## Sc2PTe in P63/mmc
r²SCAN results
field gradient Vzz (Te): 4.38 ×10²¹ V/m²
field gradient's asymmetry (Te): 0.00

## NaMg4As3 in R-3m
r²SCAN+SOC results
valence spin splitting: 0.00 meV
valence spin splitting coefficient α: 0.00 eV Å
conduction spin splitting: 0.00 meV
conduction spin splitting coefficient α: 0.00 eV Å

## CeCo2Cl8 in C2/c
r²SCAN+U+rVV10 results
nearest neighbours (Co–Cl): 2.41 Å
nearest neighbours (Ce–Cl): 2.63 Å

## ZrCu4Ge2 in P42/mnm
r²SCAN results
interband ε2 (0.5 eV): 67
interband ε2 (0.75 eV): 40
interband ε2 (1 eV): 35
interband ε2 (1.25 eV): 28
interband ε2 (1.5 eV): 18
interband ε2 (2 eV): 17

## Ag3FeV2O8 in C2/c
HSE results
calculated least direct gap: 2.86 eV

## SrPdSnSi2 in I4mm
r²SCAN results
unscreened plasma energy of free electrons: 5.31 eV
least unscreened plasma energy over polarisations: 4.06 eV
lowest plasmon: 14.36 eV
sunlight absorbed by an opaque piece: 41 %
daylight through a 10 nm film: 27 %
width of hyperbolic range: 0.00 eV

## Mn2NiPtN in P4/mmm
r²SCAN results
plasma frequency: 4.04 eV
rms Fermi velocity: 5.04 ×10⁵ m/s
resistivity times mean free path: 15.6 ×10⁻¹⁶ Ω m²
lowest plasma frequency: 3.35 eV
highest plasma frequency: 5.15 eV
resistivity times mean free path along best axis: 9.77 ×10⁻¹⁶ Ω m²

## PuRhGa in P-62m
r²SCAN results
states at Fermi level with spin-orbit coupling: 1.12 per eV per atom

## Y4CoZn in C2/c
r²SCAN results
elastic constant (C46): 1.6 GPa

## ordered W0.5Mo0.5MnP2 in P-6m2
r²SCAN results
sizes of spin moments (with spin-orbit coupling, Mn): 2.71 μB

## EuRh(PO4)2 in C2/m
r²SCAN results
plasma frequency: 0.70 eV
rms Fermi velocity: 0.58 ×10⁵ m/s
resistivity times mean free path: 76.5 ×10⁻¹⁶ Ω m²
lowest plasma frequency: 0.06 eV
highest plasma frequency: 0.87 eV
resistivity times mean free path along best axis: 44.0 ×10⁻¹⁶ Ω m²

## Sn2OF2 in P21/m
r²SCAN+rVV10 results
gap slope with pressure: -465 meV/GPa
calculated gap slope with log volume: 5.39 eV
calculated least direct gap slope with log volume: 2.60 eV
hydrostatic bulk modulus: 11.6 GPa

## HfZnGe in P4/nmm
r²SCAN results
formation energy: -0.41 eV/atom

## Hf3Ti4TaN8 in R-3m
r²SCAN results
elastic constant (C11): 509 GPa
elastic constant (C12): 150 GPa
elastic constant (C13): 191 GPa
elastic constant (C33): 484 GPa
elastic constant (C44): 210 GPa
elastic constant (C14): -39.9 GPa

## Fr2SiB4O9 in C2
r²SCAN+SOC results
valence spin splitting: 27 meV
conduction spin splitting: 0.00 meV

## C6H8Cl2CuN4 in P-1
r²SCAN+rVV10 results
other spins edge below the valence band top: 0.11 eV
other spins edge above the conduction band bottom: 2.87 eV

## C24H28LiN8PrS4 in I-4
r²SCAN+rVV10 results
distance to the next valence band: 0.04 eV

## LaAgAs in P63/mmc
r²SCAN results
nearest neighbours (Ag–As): 2.56 Å
nearest neighbours (La–As): 3.32 Å

## AgCuIn2Te2Se2 in C2
r²SCAN+rVV10 shifted to the HSE06 gap results
calculated onset above band gap: 0.04 eV
onset of direct absorption at 10 per μm: 2.00 eV
direct absorption at 589 nm: 12 per μm
efficiency of an ideal solar cell 0.5 μm thick by direct absorption: 24.5 %

## HfVB2 in Amm2
r²SCAN results
mean Bader charge (Hf): 1.47 e
mean Bader charge (V): 0.89 e
mean Bader charge (B): -1.18 e

## MgPtZn4 in P6/mmm
r²SCAN results
states at the Fermi level per eV per atom of its element (Pt 5d): 0.14
states at the Fermi level per eV per atom of its element (Zn 3d): 0.006

## TbHg3 in P63/mmc
r²SCAN results
electrons per atom (filled shells, Tb 5d): 2.8
band centre from the Fermi level (filled shells, Tb 5d): -2.41 eV
electrons per atom (filled shells, Hg 5d): 9.9
band centre from the Fermi level (filled shells, Hg 5d): -7.71 eV

## TbFe2Ge2 in I4/mmm
r²SCAN results
remark: 4f moments left out
log moment slope with log volume: 0.63
hydrostatic bulk modulus: 114 GPa

## Co2Mn3S8 in C2/m
r²SCAN results
formation energy: -0.68 eV/atom

## KNaPuSe3 in P21/m
r²SCAN+rVV10 results
quadrupole coupling size (Na): 0.262 MHz
highest NQR line (Na): 0.146 MHz

## CaYPtZn in Amm2
r²SCAN results
mean Bader basin volume (Ca): 14.6 Å³
mean Bader basin volume (Y): 17.8 Å³
mean Bader basin volume (Pt): 34.3 Å³
mean Bader basin volume (Zn): 26.7 Å³

## CeRuIn2 in Cmcm
r²SCAN results
mean Bader charge (Ce): 1.17 e
mean Bader charge (Ru): -0.95 e
mean Bader charge (In): -0.11 e

## YAg3Zn8 in P3m1
r²SCAN results
width of hyperbolic range: 0.00 eV
mean interband ε2 from 800 to 2500 nm: 55

## Pb2In(PO4)(P2O7) in P21/c
r²SCAN results
mean Bader charge (Pb): 1.56 e
mean Bader charge (In): 2.12 e
mean Bader charge (P): 3.87 e
mean Bader charge (O): -1.53 e

## Rh4PtZn5 in P4/mmm
r²SCAN results
volume: 13.4 Å³/atom

## CsRbOsF6 in P312
r²SCAN results
formation energy: -2.46 eV/atom

## Sc12Mg3Hf in P4/mmm
r²SCAN results
electrons per atom (filled shells, Sc 3d): 1.9
band centre from the Fermi level (filled shells, Sc 3d): -0.86 eV
electrons per atom (filled shells, Hf 5d): 3.3
band centre from the Fermi level (filled shells, Hf 5d): -0.98 eV